| crystal | space group | case | method | adsorption energy of N by RPBE [eV] |
|---|---|---|---|---|
| Mo2Fe3Si | P63/mmc | (11-20) surface | RPBE | -1.66 |